Relaxed structures from a DFT study of these cases:
- interstitial N in CuAl (C2/m)
- N at a vacancy of Cu near Cu on Al's site in CuAl (C2/m)
- interstitial N next to a vacancy of Al in CuAl (C2/m)
- interstitial N next to a vacancy of Cu in CuAl (C2/m)
- off-center N on Cu's site in CuAl (C2/m)

They can include metastable forms and reference structures, such as a clean host or a free molecule. Learned potentials proposed many of the starting structures, and made any amorphous part.

A periodic cell (Al119Cu120N), relaxed in r2SCAN:
240
Lattice="-8.0556 -12.1939 -5.623 -8.0556 12.1939 -5.623 15.8991 0 -5.6252" pbc="T T T"
Cu -2.413 -0.001 -15.591
Al -0.162 -0.005 -14.28
Al 3.816 -4.066 -14.057
Al -2.177 -2.029 -14.052
Al 3.813 -0.003 -14.06
Al -2.174 2.033 -14.06
Al 3.808 4.062 -14.06
Al -4.197 0.003 -13.855
Al 1.8 -2.034 -13.841
Al 1.793 2.029 -13.847
Cu 5.693 -8.127 -12.597
Cu -0.289 -6.1 -12.592
Cu 5.697 -4.065 -12.597
Cu -0.29 -2.031 -12.594
Cu -6.282 0.001 -12.604
Cu 5.697 -0.002 -12.6
Cu -0.293 2.029 -12.593
Cu 5.693 4.062 -12.598
Cu -0.298 6.093 -12.591
Cu 4.048 6.12 -12.583
Cu 4.048 -6.094 -12.532
Cu -1.94 -4.066 -12.533
Cu -7.927 -2.034 -12.533
Cu 4.054 -2.032 -12.524
Cu -1.936 0.002 -12.528
Cu -7.926 2.033 -12.529
Cu 4.048 2.03 -12.532
Cu -1.943 4.06 -12.525
Cu 5.677 8.108 -12.526
Al 6.387 -10.165 -11.28
Al 0.402 -8.131 -11.272
Al 6.388 -6.099 -11.274
Cu -4.135 -4.066 -11.257
Al 0.401 -4.066 -11.271
Al -5.588 -2.032 -11.279
Al 6.405 -2.033 -11.275
Al -11.573 0 -11.27
Cu -4.136 0 -11.255
Al 0.404 0.001 -11.262
Al -5.583 2.031 -11.27
Al 6.393 2.029 -11.277
Al 0.409 4.067 -11.272
Cu 1.869 6.11 -11.275
Al 6.388 6.085 -11.259
Al 0.411 8.138 -11.293
Al 6.387 10.152 -11.265
Al 3.309 -8.13 -11.221
Al -2.683 -6.097 -11.221
Cu 1.854 -6.098 -11.245
Al 3.304 -4.064 -11.221
Cu 7.839 -4.061 -11.246
Cu -10.123 -2.036 -11.248
Al -2.684 -2.033 -11.228
Cu 1.854 -2.031 -11.243
Al -8.676 0 -11.229
Al 3.306 0.001 -11.219
Cu -10.124 2.033 -11.248
Al -2.685 2.03 -11.22
Cu 1.856 2.036 -11.248
Cu -4.138 4.065 -11.243
Al 3.319 4.073 -11.234
Cu 7.841 4.062 -11.245
Al -2.685 6.095 -11.221
Al 3.324 8.14 -11.238
Cu 7.848 8.124 -11.234
Cu 5.646 -8.133 -9.964
Cu -0.342 -6.098 -9.955
Cu -6.339 -4.061 -9.977
Cu 5.641 -4.064 -9.968
Cu -12.319 -2.034 -9.964
Cu -0.341 -2.035 -9.959
Cu -6.346 0.004 -9.983
Cu 5.647 -0.002 -9.97
Cu -12.322 2.03 -9.968
Cu -0.344 2.032 -9.958
Cu -6.331 4.062 -9.961
Cu 5.648 4.057 -9.959
Cu -0.33 6.099 -9.973
Cu 4 -10.175 -9.901
Cu -1.989 -8.127 -9.896
Cu 4.002 -6.1 -9.9
Cu -1.989 -4.066 -9.897
Cu -7.981 -2.034 -9.903
Cu 4.005 -2.032 -9.895
Cu -13.97 -0.003 -9.898
Cu -1.989 -0.003 -9.894
Cu -7.98 2.037 -9.898
Cu 3.997 2.033 -9.894
Cu -1.987 4.066 -9.897
Cu 4.009 6.103 -9.91
Cu -1.984 8.128 -9.901
Cu 5.655 8.126 -9.935
Cu 4 10.176 -9.905
Al 1.911 -10.161 -8.655
Al 7.894 -8.134 -8.651
Al -4.087 -4.046 -8.659
Al -4.088 0.006 -8.66
Al 7.91 -0.018 -8.663
Al -10.069 2.03 -8.651
Al 1.915 6.093 -8.664
Al 1.91 10.163 -8.654
Al -4.08 -8.127 -8.649
Al -10.064 -6.103 -8.646
Al 1.916 -6.099 -8.648
Al 7.894 -4.038 -8.639
Al -10.068 -2.031 -8.65
Al 1.915 -2.034 -8.646
Al 1.905 2.026 -8.647
Al 7.914 4.044 -8.645
Al -4.078 4.059 -8.648
Al -10.06 6.084 -8.648
Al -4.071 8.125 -8.65
Al 7.906 8.128 -8.642
Al -0.105 -8.131 -8.435
Al -6.1 -6.082 -8.418
Al 5.884 -6.096 -8.436
Al -0.102 -4.064 -8.433
Al -6.115 -2.027 -8.435
Al 5.897 -2.032 -8.436
Al -0.11 -0.001 -8.425
Cu 11.839 0.008 -8.412
Al -6.094 2.025 -8.433
Al 5.888 2.027 -8.439
Al -0.109 4.062 -8.431
Al 11.87 4.056 -8.436
Al -6.107 6.101 -8.431
Al 5.887 6.086 -8.432
Al -0.101 8.131 -8.445
Al 9.999 -1.957 -8.308
Al -2.12 -10.16 -8.223
Al -8.13 -8.151 -8.224
Al 3.869 -8.135 -8.219
Al -2.129 -6.087 -8.214
Al 9.84 -6.089 -8.236
Al -8.106 -4.064 -8.211
Al 3.872 -4.064 -8.218
Al -2.126 -2.04 -8.232
Al -8.109 0.002 -8.218
Al 3.87 -0.001 -8.217
Al -2.129 2.023 -8.211
Al 9.898 1.953 -8.206
Al -8.116 4.06 -8.22
Al 3.866 4.059 -8.219
Al -2.119 6.097 -8.224
Al 9.854 6.089 -8.221
Al 3.859 8.13 -8.226
Al -8.132 8.156 -8.207
Al -2.117 10.161 -8.227
Cu -4.209 -10.153 -6.972
Cu 1.779 -8.133 -6.974
Cu -4.214 -6.082 -6.961
Cu 1.788 -4.067 -6.976
Cu -4.214 -1.995 -7.04
Cu 7.816 -2.028 -7.014
Cu 1.777 -0.002 -6.967
Cu 13.743 -0.004 -6.967
Cu -4.217 2.012 -6.962
Cu 7.775 2.032 -6.983
Cu 1.777 4.068 -6.974
Cu -4.215 6.093 -6.975
Cu 1.774 8.126 -6.98
Cu -4.204 10.161 -6.974
Cu -5.864 -8.128 -6.908
Cu 0.133 -6.104 -6.914
Cu 6.12 -4.066 -6.904
Cu -5.843 -4.038 -6.865
Cu 0.143 -2.035 -6.895
Cu 12.12 -2.037 -6.866
Cu -5.852 -0.011 -6.89
Cu 6.127 0 -6.912
Cu 0.123 2.028 -6.892
Cu 12.123 2.061 -6.896
Cu -5.864 4.063 -6.912
Cu 6.118 4.064 -6.908
Cu 0.132 6.096 -6.91
Cu -5.863 8.13 -6.914
Cu -2.06 -1.985 -5.706
Al 8.465 -0.002 -5.663
Al 11.374 0.009 -5.704
Al -6.611 -10.166 -5.604
Cu -8.062 -8.135 -5.626
Al -3.517 -8.118 -5.648
Al -0.623 -8.122 -5.599
Al -6.62 -6.104 -5.592
Cu -2.074 -6.077 -5.634
Al 2.46 -6.095 -5.644
Al -0.578 -4.065 -5.607
Cu 3.927 -4.066 -5.623
Al -3.593 -4.009 -5.623
Al 2.484 -2.031 -5.642
Al 5.382 -2.032 -5.611
Cu 9.911 -2.027 -5.624
Cu -8.05 -0.01 -5.627
Al -0.635 0.004 -5.57
Cu 3.93 0.004 -5.627
Al -6.609 2.033 -5.596
Cu -2.084 2.025 -5.628
Al 2.47 2.036 -5.647
Al 5.379 2.034 -5.605
Cu 9.913 2.032 -5.625
Al -3.529 4.055 -5.648
Al -0.618 4.063 -5.593
Cu 3.92 4.063 -5.622
Al -6.602 6.095 -5.599
Cu -2.068 6.09 -5.625
Al 2.47 6.099 -5.642
Al -3.522 8.125 -5.647
Al -0.618 8.125 -5.605
Al -6.601 10.157 -5.601
Al -6.517 -2.038 -5.524
Al -3.613 -0.061 -5.482
Cu 7.715 -2.032 -4.355
Cu -5.915 -8.138 -4.276
Cu -4.278 -6.098 -4.322
Cu 0.068 -6.083 -4.272
Cu 1.729 -4.06 -4.33
Cu 0.114 -2.01 -4.277
Cu -5.909 0.017 -4.288
Cu 1.742 0.012 -4.337
Cu 6.074 0.001 -4.281
Cu -4.281 2.039 -4.339
Cu 0.059 2.032 -4.259
Cu 7.718 2.031 -4.347
Cu -5.908 4.064 -4.276
Cu 1.724 4.069 -4.333
Cu -4.261 6.096 -4.337
Cu 0.082 6.1 -4.269
Cu -5.907 8.127 -4.27
Cu -5.962 -4.114 -4.244
N -2.927 -3.03 -4.213
Al -2.059 -1.932 -3.029
Al 3.987 0.008 -3.028
Al -2.068 1.937 -3.042
Al -3.952 -3.924 -2.932
Al 1.974 -2.027 -2.809
Al 7.953 -0.002 -2.82
Al 1.963 2.035 -2.815
Al -0.05 0.004 -2.598
Cu 2.205 0.001 -1.282
Cu -0.005 -0.013 -0.015

A periodic cell (Al119Cu120N), relaxed in r2SCAN:
240
Lattice="-8.0556 -12.1939 -5.623 -8.0556 12.1939 -5.623 15.8991 0 -5.6252" pbc="T T T"
Cu -0.209 -0.017 -16.833
Cu -2.38 -0.006 -15.45
Al -0.131 0.004 -14.236
Al 3.814 -0.004 -14.057
Al -2.169 -2.053 -14.043
Al -2.189 2.055 -14.019
Al 1.801 -2.041 -13.837
Al -4.217 -0.007 -13.829
Al 1.802 2.04 -13.835
Cu 5.719 -8.163 -12.602
Cu -0.286 -6.1 -12.59
Cu 5.701 -4.07 -12.598
Cu -0.285 -2.039 -12.579
Cu -6.3 0.001 -12.59
Cu 5.697 -0.003 -12.598
Cu -0.286 2.038 -12.578
Cu 5.702 4.063 -12.591
Cu -0.283 6.099 -12.598
Cu 4.057 -6.108 -12.526
Cu -1.935 -4.07 -12.529
Cu -7.943 -2.031 -12.533
Cu 4.054 -2.037 -12.527
Cu -1.941 -0.001 -12.533
Cu -7.939 2.032 -12.533
Cu 4.053 2.03 -12.53
Cu -1.936 4.072 -12.525
Cu 4.047 6.088 -12.544
Cu 5.68 8.08 -12.508
Al 0.398 -8.13 -11.266
Al 6.392 -6.1 -11.278
Al 0.41 -4.069 -11.264
Al -5.593 -2.032 -11.279
Al 6.4 -2.035 -11.275
Al -11.594 0 -11.281
Cu -4.141 0 -11.25
Al 0.412 -0.001 -11.267
Al -5.592 2.034 -11.275
Al 6.398 2.024 -11.274
Al 0.412 4.069 -11.271
Cu 1.86 6.099 -11.252
Al 0.402 8.128 -11.275
Al 6.393 10.124 -11.255
Al 6.422 -10.13 -11.155
Al 3.301 -8.125 -11.206
Al -2.676 -6.097 -11.225
Cu 1.857 -6.097 -11.241
Cu -4.136 -4.063 -11.25
Al 3.313 -4.067 -11.217
Cu -10.135 -2.031 -11.248
Al -2.684 -2.034 -11.224
Cu 1.865 -2.035 -11.241
Al -8.685 0 -11.225
Al 3.315 -0.003 -11.215
Cu -10.136 2.029 -11.249
Al -2.689 2.036 -11.22
Cu 1.865 2.032 -11.242
Cu 7.851 4.046 -11.241
Cu -4.141 4.069 -11.246
Al 3.314 4.062 -11.22
Al -2.682 6.1 -11.228
Al 6.403 6.073 -11.243
Al 3.312 8.129 -11.248
Cu -0.34 -6.096 -9.957
Cu -6.336 -4.064 -9.973
Cu 5.655 -4.063 -9.962
Cu -12.323 -2.036 -9.965
Cu -0.333 -2.034 -9.965
Cu -6.336 0 -9.965
Cu 5.669 -0.006 -9.961
Cu -12.323 2.031 -9.961
Cu -0.331 2.033 -9.958
Cu -6.337 4.063 -9.965
Cu 5.652 4.053 -9.956
Cu -0.339 6.102 -9.968
Cu 4.003 -10.179 -9.902
Cu -1.988 -8.13 -9.898
Cu 5.643 -8.11 -9.944
Cu 4.001 -6.093 -9.888
Cu -1.984 -4.067 -9.906
Cu -7.984 -2.033 -9.9
Cu 4.011 -2.033 -9.89
Cu -13.964 -0.005 -9.894
Cu -1.984 0.001 -9.916
Cu -7.984 2.032 -9.9
Cu 4.016 2.028 -9.895
Cu -1.989 4.07 -9.907
Cu 4.007 6.098 -9.903
Cu -1.994 8.13 -9.9
Cu 5.651 8.115 -9.93
Cu 3.995 10.16 -9.888
Al -4.083 -8.14 -8.656
Al -4.079 -4.069 -8.66
Al 7.918 -4.051 -8.65
Al -10.07 -2.036 -8.651
Al -4.081 0 -8.666
Al 7.952 -0.011 -8.658
Al -10.07 2.028 -8.651
Al 1.926 2.025 -8.658
Al -4.089 4.083 -8.663
Al 1.912 6.103 -8.661
Al -4.087 8.119 -8.656
Al 1.906 -10.163 -8.649
Al 7.907 -8.125 -8.644
Al -10.064 -6.114 -8.649
Al 1.907 -6.093 -8.647
Al 1.916 -2.03 -8.65
Al 7.914 4.05 -8.644
Al -10.042 6.133 -8.628
Al 7.907 8.123 -8.645
Al 1.9 10.162 -8.648
Al -0.1 4.077 -8.454
Al -0.111 -8.13 -8.436
Al -6.09 -6.094 -8.441
Al 5.895 -6.085 -8.436
Al -12.08 -4.071 -8.432
Al -0.115 -4.064 -8.427
Al -6.106 -2.037 -8.443
Al 5.9 -2.033 -8.437
Al -0.118 -0.007 -8.428
Al -6.105 2.035 -8.44
Al 5.902 2.023 -8.436
Al 11.854 4.047 -8.416
Al -12.075 4.069 -8.435
Al -6.133 6.109 -8.418
Al 5.887 6.082 -8.426
Al -0.115 8.135 -8.44
Al -2.136 2.044 -8.258
Al -2.137 -10.168 -8.222
Al -8.093 -8.127 -8.237
Al 3.863 -8.119 -8.208
Al -2.13 -6.102 -8.223
Al 9.874 -6.06 -8.216
Al -8.111 -4.068 -8.219
Al 3.866 -4.064 -8.214
Al -2.123 -2.034 -8.242
Al 9.94 -2.023 -8.199
Al -8.115 -0.002 -8.22
Al 3.877 -0.003 -8.216
Al 9.913 1.98 -8.203
Al -8.118 4.067 -8.221
Al 3.868 4.058 -8.217
Al -2.127 6.097 -8.224
Al 9.857 6.088 -8.215
Al 3.86 8.125 -8.214
Al -8.2 8.258 -8.245
Al -2.143 10.167 -8.224
Cu -4.239 -10.164 -6.985
Cu 1.769 -8.127 -6.976
Cu -4.217 -6.096 -6.968
Cu 1.767 -4.056 -6.958
Cu -4.214 -2.044 -7.012
Cu 7.789 -2.034 -6.99
Cu 1.777 -0.002 -6.968
Cu -4.22 2.047 -6.998
Cu 0.126 2.032 -6.961
Cu 7.783 2.03 -6.982
Cu 1.771 4.061 -6.97
Cu -4.221 6.096 -6.978
Cu 1.768 8.133 -6.98
Cu -4.241 10.163 -6.98
Cu -5.863 -8.131 -6.911
Cu 0.125 -6.094 -6.903
Cu -5.857 -4.06 -6.903
Cu 6.123 -4.061 -6.908
Cu 12.137 -2.06 -6.889
Cu 0.12 -2.029 -6.921
Cu -5.861 -0.005 -6.912
Cu 6.139 -0.004 -6.915
Cu 12.096 2.062 -6.887
Cu -5.863 4.06 -6.909
Cu 6.122 4.061 -6.91
Cu 0.13 6.111 -6.92
Cu -5.873 8.125 -6.913
Cu 13.624 0.018 -6.586
Al -3.506 -4.064 -5.664
Cu -2.072 -2.035 -5.659
Al -3.508 0.001 -5.742
Cu -2.062 2.065 -5.71
Al 2.479 6.105 -5.663
Al -3.534 8.13 -5.655
Al -6.611 -10.163 -5.589
Cu -8.045 -8.107 -5.614
Al -3.534 -8.131 -5.649
Al -0.624 -8.135 -5.603
Al -6.582 -6.09 -5.587
Cu -2.071 -6.112 -5.626
Al 2.468 -6.098 -5.642
Cu -8.05 -4.069 -5.621
Al -0.643 -4.066 -5.582
Cu 3.926 -4.068 -5.63
Al -6.608 -2.028 -5.581
Al 2.481 -2.029 -5.629
Al 5.368 -2.031 -5.607
Cu 9.901 -2.043 -5.612
Cu -8.044 -0.002 -5.625
Al -0.646 0.003 -5.57
Cu 3.923 0.003 -5.628
Al 8.457 -0.003 -5.65
Al 11.317 -0.014 -5.645
Al -6.588 2.019 -5.581
Al 2.492 2.034 -5.649
Al 5.379 2.03 -5.607
Cu 9.9 2.035 -5.611
Al -3.528 4.07 -5.643
Al -0.623 4.096 -5.642
Cu 3.934 4.07 -5.634
Al -6.598 6.087 -5.59
Cu -2.074 6.107 -5.626
Cu -8.051 8.107 -5.621
Al -0.626 8.133 -5.602
Al -6.613 10.151 -5.593
Cu 0.115 -2.064 -4.362
Cu -4.302 -2.038 -4.431
Cu -4.263 2.035 -4.357
Cu 0.158 2.119 -4.418
Cu 1.761 4.097 -4.351
Cu -5.903 -8.127 -4.269
Cu -4.242 -6.086 -4.315
Cu 0.076 -6.104 -4.285
Cu -5.884 -4.065 -4.259
Cu 1.729 -4.087 -4.333
Cu 7.702 -2.032 -4.347
Cu 1.673 0.016 -4.326
Cu 6.051 -0.001 -4.272
Cu 7.707 2.029 -4.339
Cu -5.906 4.059 -4.272
Cu -4.261 6.094 -4.333
Cu 0.079 6.1 -4.281
Cu -5.907 8.123 -4.269
Cu -5.814 0.001 -4.247
Al -1.98 2.162 -3.164
Al 3.942 0.006 -3.039
Al -3.889 -3.967 -2.871
Al -3.656 -0.146 -2.945
N -1.854 0.333 -2.87
Al 1.921 -2.053 -2.821
Al 7.937 -0.001 -2.815
Al 1.884 2.018 -2.796
Al -0.154 -0.257 -2.58
Cu 2.15 -0.003 -1.296

A periodic cell (Al119Cu120N), relaxed in r2SCAN:
240
Lattice="-8.0556 -12.1939 -5.623 -8.0556 12.1939 -5.623 15.8991 0 -5.6252" pbc="T T T"
Cu -0.209 0.012 -16.845
Cu -2.401 -0.024 -15.587
Al -0.16 0.017 -14.277
Al -2.112 -2.032 -14.14
Al 3.82 4.066 -14.054
Al -2.185 2.031 -14.047
Al -4.188 -0.02 -13.862
Al 1.797 -2.032 -13.836
Al 1.803 2.041 -13.833
Cu 5.7 -8.124 -12.583
Cu -0.293 -6.101 -12.596
Cu 5.705 -4.066 -12.592
Cu -0.298 -2.032 -12.59
Cu -6.284 0.001 -12.607
Cu 5.705 0.001 -12.592
Cu -0.293 2.037 -12.596
Cu 5.7 4.059 -12.583
Cu -0.287 6.101 -12.595
Cu 4.056 -6.095 -12.523
Cu -1.938 -4.065 -12.537
Cu -7.94 -2.032 -12.536
Cu 4.053 -2.032 -12.534
Cu -1.938 0.001 -12.537
Cu -7.929 2.03 -12.533
Cu 4.056 2.03 -12.523
Cu -1.941 4.066 -12.535
Cu 4.027 6.068 -12.536
Cu 5.639 7.994 -12.474
Al 0.402 -8.133 -11.271
Al 6.399 -6.091 -11.265
Cu -4.137 -4.063 -11.265
Al 0.407 -4.068 -11.285
Al -5.59 -2.032 -11.285
Al -2.681 -2.032 -11.259
Cu 1.861 -2.032 -11.252
Al 6.4 -2.032 -11.269
Al -11.583 -0.001 -11.275
Cu -4.137 -0.001 -11.265
Al 0.407 0.003 -11.285
Al -5.588 2.032 -11.279
Al 6.399 2.026 -11.265
Al 0.402 4.068 -11.271
Al 0.412 8.133 -11.27
Al 3.317 8.144 -11.255
Al 6.417 -10.13 -11.21
Al 3.304 -8.126 -11.215
Al -2.688 -6.1 -11.228
Cu 1.858 -6.099 -11.244
Al 3.312 -4.065 -11.218
Cu -10.133 -2.032 -11.247
Al -8.677 0.001 -11.224
Al 3.312 0.001 -11.218
Cu -10.125 2.032 -11.247
Al -2.688 2.035 -11.228
Cu 1.858 2.035 -11.244
Cu -4.138 4.068 -11.243
Al 3.304 4.061 -11.215
Al -2.678 6.097 -11.224
Cu 1.854 6.101 -11.243
Al 6.417 6.065 -11.21
Cu 7.847 8.118 -11.222
Cu -0.343 -6.1 -9.97
Cu -6.334 -4.067 -9.975
Cu 5.657 -4.062 -9.96
Cu -0.333 -2.032 -9.976
Cu -6.334 0.003 -9.975
Cu 5.657 -0.003 -9.96
Cu -12.314 2.034 -9.958
Cu -0.343 2.035 -9.97
Cu -6.332 4.065 -9.963
Cu -0.341 6.101 -9.966
Cu 5.654 8.153 -9.964
Cu 4.005 -10.166 -9.91
Cu -1.989 -8.129 -9.901
Cu 5.648 -8.119 -9.948
Cu 4.006 -6.096 -9.893
Cu -1.991 -4.068 -9.918
Cu -12.302 -2.032 -9.938
Cu -7.979 -2.032 -9.901
Cu 4.014 -2.032 -9.9
Cu -13.957 0.02 -9.874
Cu -1.991 0.004 -9.918
Cu -7.978 2.04 -9.896
Cu 4.006 2.031 -9.893
Cu -1.989 4.064 -9.901
Cu 5.648 4.054 -9.948
Cu 4.005 6.102 -9.91
Cu -2.002 8.13 -9.891
Cu 3.99 10.162 -9.897
Al 1.912 -10.165 -8.655
Al -4.082 -8.139 -8.653
Al 1.913 -6.097 -8.655
Al -4.082 -4.069 -8.664
Al 1.928 -2.032 -8.66
Al -4.082 0.005 -8.664
Al 1.913 2.033 -8.655
Al -4.082 4.074 -8.653
Al 1.912 6.1 -8.655
Al -4.11 8.132 -8.655
Al 7.895 8.113 -8.654
Al 1.899 10.162 -8.659
Al 7.91 -8.12 -8.644
Al -10.063 -6.102 -8.646
Al 7.917 -4.051 -8.647
Al -10.058 -2.032 -8.644
Al 7.917 -0.014 -8.647
Al -10.063 2.037 -8.646
Al 7.91 4.055 -8.644
Al -10.062 6.117 -8.629
Al -0.101 -4.075 -8.459
Al -0.101 0.01 -8.459
Al -0.111 -8.134 -8.438
Al -6.097 -6.098 -8.436
Al 5.892 -6.088 -8.432
Al -12.073 -4.071 -8.426
Al -6.101 -2.032 -8.445
Al 5.893 -2.032 -8.431
Al -12.073 0.006 -8.426
Al -6.097 2.033 -8.436
Al 5.892 2.023 -8.432
Al -0.111 4.069 -8.438
Al 11.876 4.063 -8.431
Al -6.117 6.113 -8.425
Al 5.87 6.098 -8.424
Al -0.119 8.131 -8.436
Al -2.142 -2.032 -8.278
Al -2.125 -10.162 -8.222
Al -8.116 -8.153 -8.219
Al 3.863 -8.121 -8.214
Al -2.127 -6.097 -8.228
Al 9.87 -6.065 -8.213
Al -8.107 -4.067 -8.218
Al 3.872 -4.066 -8.22
Al 9.926 -2.032 -8.195
Al -8.107 0.002 -8.218
Al 3.872 0.001 -8.22
Al -2.127 2.032 -8.228
Al 9.87 2 -8.213
Al -8.116 4.088 -8.219
Al 3.863 4.057 -8.214
Al -2.125 6.097 -8.222
Al 9.859 6.088 -8.21
Al 3.868 8.149 -8.239
Al -8.22 8.237 -8.237
Al -2.159 10.162 -8.216
Cu -4.216 -10.16 -6.976
Cu 1.772 -8.126 -6.974
Cu -4.215 -6.094 -6.975
Cu 1.777 -4.062 -6.979
Cu -4.22 -2.032 -7.004
Cu 0.112 -2.032 -6.994
Cu 7.788 -2.032 -6.981
Cu 1.777 -0.003 -6.979
Cu -4.215 2.03 -6.975
Cu 7.769 2.028 -6.972
Cu 1.772 4.061 -6.974
Cu -4.216 6.095 -6.976
Cu 1.772 8.129 -6.984
Cu -4.276 10.162 -6.972
Cu -5.862 -8.124 -6.911
Cu 0.129 -6.101 -6.912
Cu -5.856 -4.061 -6.903
Cu 6.126 -4.059 -6.901
Cu 12.226 -2.032 -6.916
Cu -5.856 -0.004 -6.903
Cu 6.126 -0.005 -6.901
Cu 13.694 0.135 -6.851
Cu 0.129 2.036 -6.912
Cu 12.083 2.061 -6.913
Cu -5.862 4.059 -6.911
Cu 6.115 4.063 -6.912
Cu 0.127 6.099 -6.91
Cu -5.86 8.108 -6.89
Al -9.198 10.162 -6.523
Al -3.512 -4.062 -5.661
Al -0.65 -4.079 -5.664
Cu -2.09 -2.032 -5.718
Al -3.512 -0.003 -5.661
Al -0.65 0.015 -5.664
Al 2.468 6.098 -5.656
Al -3.527 8.131 -5.652
Al -6.598 -10.15 -5.59
Cu -8.046 -8.11 -5.615
Al -3.531 -8.131 -5.647
Al -0.614 -8.131 -5.605
Al -6.585 -6.088 -5.586
Cu -2.075 -6.12 -5.634
Al 2.469 -6.096 -5.643
Cu -8.048 -4.064 -5.618
Cu 3.923 -4.069 -5.629
Al -6.606 -2.032 -5.586
Al 2.471 -2.032 -5.611
Al 5.364 -2.032 -5.597
Cu 9.922 -2.032 -5.628
Cu -8.048 -0.001 -5.618
Cu 3.923 0.004 -5.629
Al 8.468 -0.004 -5.647
Al 11.373 -0.014 -5.632
Al -6.585 2.024 -5.586
Al 2.469 2.032 -5.643
Al 5.377 2.033 -5.601
Cu 9.91 2.028 -5.62
Cu -2.075 2.056 -5.634
Cu -8.046 4.045 -5.615
Al -3.531 4.067 -5.647
Al -0.614 4.067 -5.605
Cu 3.918 4.062 -5.62
Al -6.598 6.085 -5.59
Cu -2.069 6.098 -5.624
Al -0.622 8.129 -5.601
Al -6.568 10.162 -5.498
Cu 0.099 -2.032 -4.556
Cu -4.288 -2.032 -4.403
Cu -5.902 -8.123 -4.27
Cu -4.25 -6.09 -4.324
Cu 0.064 -6.077 -4.283
Cu -5.881 -4.063 -4.253
Cu 1.721 -4.084 -4.338
Cu 7.696 -2.032 -4.343
Cu -5.881 -0.002 -4.253
Cu 1.721 0.02 -4.338
Cu 6.054 0 -4.268
Cu -4.25 2.026 -4.324
Cu 0.064 2.013 -4.283
Cu 7.715 2.028 -4.343
Cu -5.902 4.058 -4.27
Cu 1.724 4.064 -4.34
Cu -4.259 6.095 -4.335
Cu 0.077 6.089 -4.273
Cu -5.901 8.11 -4.251
Al 3.945 -0.003 -3.032
Al -2.006 2.013 -3.006
Al -3.884 -3.986 -2.867
Al -3.884 -0.078 -2.867
Al 1.822 -2.032 -2.775
Al 7.937 -0.002 -2.813
Al 1.939 2.016 -2.802
N -0.114 -2.032 -2.559
Al -0.164 -0.108 -2.614
Cu 2.196 0.021 -1.267
